Computed values

ZrTa3Si4 (Pmm2), at 4.5 GPa by PBEsol => DOS within ~0.2 eV of E_F 0.418 states/eV per atom
CdZnO2 (P4/nmm) by WC => DOS within ~0.2 eV of E_F 0.183 states/eV per atom